Calculated properties

| Compound | Symmetry | Method | Net magnetic moment [μB/atom] |
|---|---|---|---|
| wurtzite cadmium(II) selenide | P6<sub>3</sub>mc, no. 186 | HSE06+D3 | 0.00 |
| MgLi<sub>2</sub>SiTe<sub>2</sub>Se<sub>2</sub> | C2, no. 5 | r2SCAN+rVV10 | 0.00 |
| ringwoodite (dimagnesium silicate) | - | r2SCAN0 | 0.00 |
| Heusler Ru2HfSn | Fm-3m | r2SCANh | 0.00 |
| Ba<sub>3</sub>Ge<sub>4</sub>Se | Pnma, no. 62 | r2SCAN+rVV10 | 0.00 |
| Mg8Ga11Sn8As27 | I-4m2 | r2SCAN+rVV10 | 0.00 |
| W<sub>4</sub>Nb<sub>4</sub>Ta<sub>14</sub>CsAs<sub>4</sub> | P4/mmm, no. 123 | DFT-r2SCAN | 0.00 |
| U<sub>7</sub>ThMn<sub>2</sub>N<sub>16</sub> | Amm2, no. 38 | DFT-r2SCAN | 0.08 |
| Zn<sub>2</sub>CuNi<sub>12</sub>V | I4/mmm, no. 139 | DFT-r2SCAN | 0.26 |
| CoLi<sub>2</sub>N | P-3m1, no. 164 | DFT-r2SCAN | 0.00 |
| CsCa2PdSbO6 | C2/c | r2SCAN+rVV10 | 0.00 |
| Cs<sub>8</sub>As<sub>2</sub>Se<sub>9</sub> | P-1, no. 2 | HSE06+D3 | 0.00 |
| FeTeO3 | Pnma | r2SCAN+U | 0.00 |
| GaHg<sub>2</sub>Ta<sub>4</sub>C<sub>2</sub> | P6<sub>3</sub>/mmc, no. 194 | DFT-r2SCAN | 0.00 |
| Al<sub>4</sub>Sb<sub>2</sub>Te<sub>2</sub>Se | Cc, no. 9 | r2SCAN+rVV10 | 0.00 |
| TiCu<sub>2</sub>O<sub>3</sub> | C2/m, no. 12 | DFT-r2SCAN | 0.00 |